Calculated properties

beta-MoSi$_2$, (11$\bar{2}$0) surface plane, 6.1 Å thick film by LDA -> electron work function 4.69 eV; vs experiment: MoSi2 (I4/mmm): work function = 4.5 eV
trigonal Te$_2$Zr [No. 164], two-dimensional (2D) nanosheet, 3 layers thick by LDA -> electron work function 5.14 eV
orthorhombic ordered Hf$_{0.5}$Ti$_{0.5}$Ge [No. 38], (010) surface plane, 3.8 Å thick film by r²SCAN+rVV10 -> electron work function 4.23 eV
orthorhombic Ge$_2$PdPt [No. 26], (010) surface plane, 12.5 Å thick film by PBE -> electron work function 4.73 eV
orthorhombic Al$_2$Ti [No. 63], (001) surface plane, 3.8 Å thick film by PBEsol -> electron work function 4.12 eV
GeNi, (001) thin film, ca. 12 Å thick, outermost germanium exchanged for silicon by PBE -> electron work function 4.32 eV
Nb2VN3 [Pmn21], (100) surface, 8.7 Å film by PBEsol -> electron work function 3.75 eV
rock-salt LuS [Fm-3m], (001) surface, 13.3 Å film by r²SCAN+D3(BJ)+SOC -> electron work function 2.33 eV
trigonal S$_2$Ti [No. 164], two-dimensional (2D) nanosheet, 2 layers thick by LDA -> electron work function 6.09 eV
RhCo [P-6m2], (11-20) surface, 8.0 Å film by PBE -> electron work function 4.42 eV
CuZnAsBr [R3m], sheet, 1 layer by r2SCAN (remark: doubtful) -> electron work function 5.20 eV
monoclinic Se$_6$TaTi$_2$ [No. 12], two-dimensional (2D) nanosheet, 2 layers thick by optB86b-vdW -> electron work function 5.21 eV
Ge$_2$Si$_2$TaW, (100) thin film, film thickness ~8 Å, plane indexed on the ordered lattice, Sn replacing the outermost Ge atoms by PBEsol -> electron work function 4.59 eV
L11 CuNi [R-3m], (11-20) surface, 6.2 Å film by r2SCAN -> electron work function 4.43 eV
PbTi$_3$, (0001) thin film, ca. 10 Å thick, outermost lead exchanged for tin by LDA (remark: doubtful) -> electron work function 4.48 eV
monoclinic ordered Ta$_{0.5}$Nb$_{0.5}$Al$_3$ [No. 12], (010) surface plane, 3.9 Å thick film by PBE -> electron work function 4.18 eV
monoclinic S$_3$Se$_3$Sn$_2$Ta [No. 8], two-dimensional (2D) nanosheet, layer number N = 1 by r²SCAN+D3(BJ)+SOC (remark: doubtful) -> electron work function 5.46 eV
MoSi2-type Ti$_2$Zn, (110) surface plane, 8.5 Å thick film by PBE -> electron work function 4.22 eV
Fe2NiNO [I4mm], (110) surface, 7.9 Å film by LDA -> electron work function 4.71 eV
B2 AgCd, (110) surface plane, 11.7 Å thick film by r2SCAN -> electron work function 4.46 eV
tetragonal Al$_2$CuIr [No. 123], (110) surface plane, 6.3 Å thick film by PBE -> electron work function 4.65 eV
hexagonal Si$_2$W [No. 180], (0001) surface plane, 6.6 Å thick film by r2SCAN -> electron work function 4.31 eV; vs experiment: Si2W (I4/mmm): work function = 4.62 eV
orthorhombic ordered Hf$_{0.5}$Zr$_{0.5}$Si$_2$ [No. 51], (100) surface plane, 7.3 Å thick film by vdW-DF-C09 -> electron work function 4.21 eV
monoclinic Ag$_2$CuSn [No. 11], (010) surface plane, 4.6 Å thick film by PBE -> electron work function 4.35 eV